First-principles data

Ga2O3 bulk (C2/m), etch reaction 1/2 Ga2O3(s) + 3 H(Me2amd)(g) → Ga(Me2amd)3(g) + 1.5 H2O(g) (Me2amd = N,N'-dimethylacetamidinate) / rev-vdW-DF2//r2SCAN+rVV10 (remark: only r2SCAN+rVV10 has a lab check's verdict) / overall reaction energy per removed atom 1.02 eV
bare Ru(0001), RuO4 adsorbed on a full inhibitor layer of benzenethiol (bound by PhSH → C6H5* + S* + ½ H2; 1.9 per nm²), 1.57 nm² cell / r2SCAN+rVV10 (remark: not checked against measurements; the inhibitors move aside, over an unknown barrier) / molecular adsorption energy (negative if bound) -2.98 eV
AlCl3 adsorbed on RhAl(110) exposing both Al and Rh atoms / optB88-vdW//rev-vdW-DF2 (remark: the same calculation in rev-vdW-DF2 missed its lab check on binding energies) / harmonic Gibbs free energy of adsorption at 10 Pa and 200 °C -0.69 eV / harmonic Gibbs free energy of adsorption at 10 Pa and 300 °C -0.45 eV / harmonic Gibbs free energy of adsorption at 10 Pa and 400 °C -0.20 eV
wurtzite-structure AlN with an overall cation-site Sc fraction of 25% and the dopants placed only in every other basal plane, monodomain state, Al36Sc12N48 cell at its equilibrium lattice parameters / LDA / piezoelectric charge constant d33 13.8 pm/V / piezoelectric charge constant d31 -5.3 pm/V / piezoelectric charge constant d15 -3.6 pm/V / substrate-clamped piezoelectric response d33,f along c 8.17 pm/V
one In atom on free-standing monolayer 1T-SnS2 with one S vacancy in the upper face, where it lands from above, in a periodic sheet of 47 atoms / HSE06+rVV10 on r2SCAN+rVV10 geometries / HOMO energy relative to the vacuum level on the atom's side -5.58 eV / E_LUMO − E_vac (atom side) -4.86 eV
4H-SiC, Mg–vacancy complex (MgSi–VC), 4H polytype, charge -1, spin 1/2, on the hexagonal site of C and the quasi-cubic site of Si, about Cs symmetry, nucleus: Si with 3 C at 1.87 to 1.91 Å, 3.2 Å from the atom with the most spin, mean of 2 alike / PBEsol on HSE06 geometries / integrated spin magnetization in the atom's Voronoi volume 0.093 electrons
gas-phase reaction [GaH2(SMe)]2 → 2 GaH2(SMe) / a collision-limit estimate on ωB97M-V//PBE0-D3(BJ) (remark: not checked against measurements) / log10 k∞ (s⁻¹), upper bound, 200 °C 3.5 / log10 k∞ (s⁻¹), upper bound, 300 °C 6.2 / log10 k∞ (s⁻¹), upper bound, 400 °C 8.1
bare W(110), ordered monolayer of the alkyne C20H38 (R-C≡CH → RCC* + ½ H2, R = octadecyl), 4.04 molecules per nm², 2 per cell / optB88-vdW on rev-vdW-DF2 geometries (remark: this kind of calculation missed its lab check; such changes were mostly too negative; noisy by about 0.05 eV) / ΔWF upon coating -1.05 eV
diamond (C), Ti interstitial defect (Ti_{i}), charge state 0, 1×10²⁰ defects per cm³ / HSE06 (partly with r2SCAN force constants) + T-matrix and Boltzmann transport (remark: the same calculation in r2SCAN missed its lab check; from a small supercell, whose images affect the defect strongly) / ⟨τph-def⁻¹⟩ at 4 THz 1.2 ns⁻¹ / ⟨τph-def⁻¹⟩ at 6 THz 8.6 ns⁻¹ / ⟨τph-def⁻¹⟩ at 8 THz 64 ns⁻¹ / ⟨τph-def⁻¹⟩ at 12 THz 200 ns⁻¹ / ⟨τph-def⁻¹⟩ at 16 THz 230 ns⁻¹ / ⟨τph-def⁻¹⟩ at 24 THz 230 ns⁻¹
gas-phase dissociative ionization e⁻ + ZrPhCl3 → ZrPhCl2 + Cl⁺ + 2 e⁻ / r2SCAN-D4//ωB97X-D3(BJ) (remark: not checked against measurements) / Eth (thermochemical, 0 K) 18.15 eV
amorphous In-Ga-Zn oxide (In:Ga:Zn = 1:3:2), H atom (neighbours In at 1.80 Å (which has 4 O), Zn at 1.98 Å (5 O); nearest O at 2.50 and 2.56 Å) at interstitial H (charge -1; as H on metal; nearest metals In at 1.8 Å, Zn at 2.0 Å, In at 2.8 Å, Ga at 2.9 Å and Zn at 3.2 Å) / r²SCAN (remark: such values missed their lab check, which had only other elements; a learned potential made the glass; usually not the lowest form at this charge) / C_Q (e²qQ/h) of ²H 0.045 MHz / asymmetry ηQ of the quadrupole coupling tensor 0.46
SiHCl2* → SiCl2* + H* on Mo(110) / harmonic transition-state theory on optB88-vdW//rev-vdW-DF2 (remark: the same calculation in rev-vdW-DF2 missed its lab check on barriers; further bonds break past the saddle) / log10(kf/s⁻¹) at 200 °C 12.5 / log10(kf/s⁻¹) at 300 °C 12.7 / log10(kf/s⁻¹) at 400 °C 12.8 / log10 of the site-normalized backward rate constant in s⁻¹ at unit coverages, 300 °C 10.8